{"formula": "WMoSTe3", "sg": "P3m1", "xc": "HSE06@PBE", "calculated largest gap near E_F [eV]": 0.905, "calculated gap between the highest occupied and lowest unoccupied levels [eV]": 0.905}
{"formula": "Zr₃TaTe₈", "sg": "P2/m, #10", "xc": "PBE+D3(BJ)", "near-Fermi-level density of states (DOS, window half-width ≈ 0.4 eV) [states/eV per atom]": 0.435}
{"formula": "LaScSi₂O₇", "sg": "C2, #5", "case": "Laᵢ×, 33-atom cell, from the pure elements", "xc": "r2SCAN", "E_f [eV]": 3.76}
{"formula": "yttrium tantalate(100) surface", "sg": "I4̄m2, #119", "case": "8.0 Å film", "xc": "HSE06", "calculated energy gap [eV]": 5.03, "experiment": "YTaO4 (phase not stated): optical gap = 5.1 eV (undoped, absorption and luminescence spectra)"}